tetragonal ZrSrO3 in P4/mbm by PBE0@PBE → calculated direct band gap 6.078 eV
tetragonal RhVHf2 in P4/mmm by GGA-PBE → density of electronic states g(E) within roughly 0.2 eV on either side of the Fermi level 1.038 states/eV per atom, mean magnitude of the group velocity on the Fermi surface 3.232 10⁵ m/s
Ga4SbAs2P in P-42m by PET-OMAD-S (machine-learned potential) → volume per atom 23.4 Å³/atom
Bi-V by PET-OMAD-S (machine-learned potential) (remark: doubtful) → energy per atom referenced to the C2/m structure 68.90 meV/atom
rhombohedral Ni2Co3Si10 in R-3m, -4.5% isotropic strain within the (11-20) plane by LDA (remark: doubtful) → energy difference ΔE with respect to the unstrained lattice 65.22 meV/atom
trigonal In3NPAs in P3m1 by GGA-PBE → ΔH_f 0.03 eV per atom
LaYNb2O8 in C2 by GGA-PBE → volume per atom 13.4 Å³/atom
rhombohedral Hg2PCl in R3m by GGA-PBE → volume per atom 30.2 Å³/atom